Computed values

Calculations on the (100) surface of YPd2Si2 (I4/mmm) (8.2 Å film) with MS-PBEl yield a work function of 4.19 eV.
With r2SCAN, we obtain for the (110) face of TiMo2 (I4/mmm, no. 139) (thickness t = 8.8 Å) a work function of 4.53 eV.